DFT results

When the (010) surface of GaAlS3 (Pnma) (3.6 Å film) is calculated with HISS, the calculated energy band gap is 4.3 eV.

When a neutral In vacancy in Ni3InSnS2 (R-3m) (28-atom cell) is calculated with PBEsol+DMFT, the largest lasting magnetic moment of any d shell in the paramagnetic regime is 0.071 μ_B and the maximum equal-time d-shell moment is 0.988 μ_B.

We ran r2SCAN+rVV10+SOC on a neutral Al-on-Zn antisite in AlZn2Ba (R-3m, rhombohedral) (supercell of 32 atoms) and found that its DOS near EF (about ±0.4 eV) is 0.584 states/eV per atom.

When Ta substituting for Ti in TiMo3 (Fm-3m) (1 in 8) is calculated with PBEsol, the DOS near EF (about ±0.4 eV) is 0.749 states/eV per atom.

We ran HSE06 on the (010) face of Al2Ga2InP5 (Cm, monoclinic) (7.8 Å thick layer) and found that its calculated energy band gap is 2.1 eV.

We ran r2SCAN+rVV10 on the (001) face of IrFe2 (C2/m, monoclinic) (17.5 Å thick layer) and found that its DOS near EF (about ±0.2 eV) is 0.704 states/eV per atom, its spin polarization near the Fermi level is -29.03 % and its largest local spin magnetic moment μ_spin is 3.233 μ_B.

When Cu4AgTi3 (Pmm2, orthorhombic) is calculated with optB86b-vdW, the DOS near EF (about ±0.4 eV) is 0.836 states/eV per atom.

When Pt substituting for Ni in Hf2NiAsP (P63/mmc) (1 in 6) is calculated with r2SCAN, the substitution energy is 0.4 eV.

When the (100) face of V5Ge (Cmmm, orthorhombic) (4.1 Å thick layer) is calculated with PBEsol, the surface energy per unit area is 2.5 J m-2.

When the (001) face of V2NiS4 (C2/m, monoclinic) (15.6 Å thick layer) is calculated with HSE06, the work function is 5.4 eV.

We ran BEEF-vdW on the (110) face of NiRuSc2 (P4/mmm, tetragonal) (6.7 Å thick layer) (remark: doubtful: it includes the strain energy of another functional's geometry) and found that its surface energy per unit area is 1.8 J m-2.

When the (100) surface of RbKBi2O4 (C2) (9.8 Å film) is calculated with HSE06, the calculated energy band gap is 3.2 eV.

When Fe substituting for Co in FrCoF3 (P63/mmc) (1 in 6) is calculated with r2SCAN (remark: doubtful: the run may have ended in a false, metastable or unconverged electronic or spin state), the largest local spin magnetic moment μ_spin is 3.892 μ_B.

When the (010) face of Ga2ScN3 (Cmc2_1, orthorhombic) (8.6 Å thick layer) is calculated with r2SCAN, the IP is 5.5 eV.

We ran PBEsol on the (010) face of PdCs2S2 (Immm, orthorhombic) (7.4 Å thick layer) and found that its calculated direct gap Eg,dir is 1.304 eV.

We ran mBEEF on GaNi2Y2 (Immm, orthorhombic) and found that its calculated energy band gap is 0.0 eV.